Computed values

crystal & system & theory & remark & isotropic ⁵¹V hyperfine coupling constant [MHz] & vanadium-51 axial hyperfine parameter b (with A∥ = a + 2b) [MHz] \\
\hline
4H-SiC & pair made of S at the C position and vanadium at the Si position, 4H polytype, charge 0, spin 3/2, on the quasi-cubic site of C and the quasi-cubic site of Si, about Cs symmetry, nucleus: V with 4 C at 2.02 to 2.49 Å and 1 S at 2.30 Å, part of the defect and with the most spin & r2SCAN on HSE06 geometries & transition-metal guests' couplings missed their lab check; the orbital term is left out, and may be large & -35.5 & -7.23 \\